DFT results

According to r2SCAN+rVV10, the AgCuBaSb2 (001) surface (space group P4/nmm, No. 129) (top layer a half-occupied layer of Ag, then Sb) has a work function of 4.50 eV. According to r2SCAN, the Pt2Si3 (0001) surface (space group P63/mmc, No. 194) (top layer Si, then Pt) has a work function of 4.34 eV. At the r2SCAN level, the CuDySi (0001) surface (space group P63/mmc, No. 194) (top layer a half-occupied layer of Dy, then CuSi) shows a work function of 2.07 eV. According to r2SCAN, the (101) surface of Fe5Al2Si (space group I4/mmm) (ending in Al over Fe and Fe) has a work function of 4.65 eV.